First-principles data

Within r2SCAN+rVV10, Rb<sub>4</sub>TlO<sub>3</sub> (Cc, no. 9) is found to have an electrons per atom (filled shells, O 2p) of 5.2 and a band centre from the valence band top (filled shells, O 2p) of -1.50 eV.
FrKAt<sub>2</sub> (R-3m, no. 166) was studied in r2SCAN + spin-orbit coupling, where its valence spin splitting equals 0.00 meV, its valence spin splitting coefficient α equals 0.00 eV Å, its conduction spin splitting equals 0.00 meV and its conduction spin splitting coefficient α equals 0.00 eV Å.
Within HSE06, CoSc<sub>7</sub>I<sub>12</sub> (R-3, no. 148) is found to have a calculated band gap of 0.7 eV.
Mg<sub>4</sub>PtAg (C2/m, no. 12) was studied in r2SCAN, where its calculated band gap with spin-orbit coupling equals 0.00 eV.
MnScPaO6 (P312) was studied in r2SCAN+U, where its electrons per atom (filled shells, Pa 5f) equals 1.4, its band centre from the valence band top (filled shells, Pa 5f) equals -1.92 eV, its electrons per atom (filled shells, O 2p) equals 4.8 and its band centre from the valence band top (filled shells, O 2p) equals -2.21 eV.
LiCuPaTe3 (Cmcm) was studied in r2SCAN+rVV10, where its mean Bader charge (Li) equals 0.90 e, its mean Bader charge (Cu) equals 0.03 e, its mean Bader charge (Pa) equals 1.78 e and its mean Bader charge (Te) equals -0.90 e.
Within r2SCAN, LaBiO<sub>2</sub>S (P2<sub>1</sub>/m, no. 11) is found to have a bulk over shear modulus of 2.65, a longitudinal sound speed of 4.07 km/s, a transverse sound speed of 2.04 km/s, a mean sound speed of 2.29 km/s, a Debye temperature of 250 K and a minimum lattice thermal conductivity of 0.61 W/(m K).
Within r2SCAN+rVV10, CsLi<sub>2</sub>Br<sub>3</sub> (Immm, no. 71) is found to have a mean Bader basin volume (Cs) of 37.8 Å³, a mean Bader basin volume (Li) of 3.9 Å³ and a mean Bader basin volume (Br) of 41.5 Å³.
LuBiCd<sub>2</sub>O<sub>6</sub> (R-3, no. 148) was studied in r2SCAN + spin-orbit coupling, where its r2SCAN gap with the coupling equals 1.45 eV.
Within r2SCAN, PtSnTe (P2<sub>1</sub>3, no. 198) is found to have a calculated least direct gap of 0.44 eV and a calculated band gap with spin-orbit coupling of 0.18 eV.
Within r2SCAN+U, KTlUBr<sub>6</sub> (P-31c, no. 163) is found to have an effective density of valence states at 300 K of 2.3e+20 per cm³, a distance to the next valence band of its spin of 0.00 eV and a distance to the valence top of the other spin of 0.64 eV.
Within r2SCAN+rVV10, KPbYBr6 (P-31c) is found to have a hole mass (in the ab plane) of 5.7 m_e and a hole mass (along c) of 7.0 m_e.
Within r2SCAN, Na<sub>3</sub>AlP<sub>2</sub> (Ibam, no. 72) is found to have a mean Bader basin volume (Na) of 10.8 Å³, a mean Bader basin volume (Al) of 6.5 Å³ and a mean Bader basin volume (P) of 47.5 Å³.
Eu-151 Moessbauer spectrometry of Ce<sub>2</sub>EuS<sub>2</sub>F<sub>4</sub> (I4/mmm, no. 139) was studied in r2SCAN, where its isomer shift against EuF3 (Eu) equals -12.0 mm/s, its quadrupole coupling (Eu) equals -3.26 mm/s, its field gradient Vzz (Eu) equals -2.59 ×10²¹ V/m² and its field gradient's asymmetry (Eu) equals 0.20.
Within r2SCAN, VCoCuAl (F-43m, no. 216) is found to have a states at the Fermi level per eV per atom of its element (V 3d) of 0.34, a states at the Fermi level per eV per atom of its element (Co 3d) of 0.25, a states at the Fermi level per eV per atom of its element (Cu 3d) of 0.048 and a states at the Fermi level per eV per atom of its element (Al 3p) of 0.050.
Mo<sub>3</sub>SeCl<sub>7</sub> (P3m1, no. 156) was studied in r2SCAN+U+rVV10 shifted to the HSE06 gap, where its refractive index at 589 nm (across c) equals 2.46 and its refractive index at 589 nm (along c) equals 2.29.
Within r2SCAN, Mg<sub>4</sub>IrPd<sub>2</sub> (R-3m, no. 166) is found to have an electrons per atom (filled shells, Ir 5d) of 8.7, a band centre from the Fermi level (filled shells, Ir 5d) of -2.08 eV, an electrons per atom (filled shells, Pd 4d) of 9.7 and a band centre from the Fermi level (filled shells, Pd 4d) of -3.20 eV.
Ac<sub>4</sub>IrBr<sub>5</sub> (Immm, no. 71) was studied in r2SCAN+rVV10, where its states at Fermi level with spin-orbit coupling equals 0.39 per eV per atom.
La3RhAl3Si2 (P-62m) was studied in r2SCAN, where its volume equals 22 Å³ per atom.
CaCl<sub>2</sub>·2H<sub>2</sub>O (Pbcn, no. 60) was studied in r2SCAN+rVV10, where its hole mass (along b) equals 1.3 m_e and its hole mass (along a) equals 19 m_e.
Within r2SCAN+U, Sr7Mn4O12 (P21/c) is found to have an elastic constant (C11) of 181 GPa, an elastic constant (C12) of 55.0 GPa, an elastic constant (C13) of 60.7 GPa, an elastic constant (C22) of 144 GPa, an elastic constant (C23) of 47.9 GPa and an elastic constant (C33) of 153 GPa.
Sc6Au5 (Immm) was studied in r2SCAN, where its reflectance (450 nm) equals 32 %, its reflectance (550 nm) equals 35 %, its reflectance (633 nm) equals 53 % and its reflectance (650 nm) equals 55 %.
Within r2SCAN, FeNiPdPt (I-4m2, no. 119) is found to have a permittivity at 633 nm (ε1) of -11 and a permittivity at 633 nm (ε2) of 35.
ZrNiBC (P4/nmm, no. 129) was studied in r2SCAN, where its bulk modulus equals 227 GPa.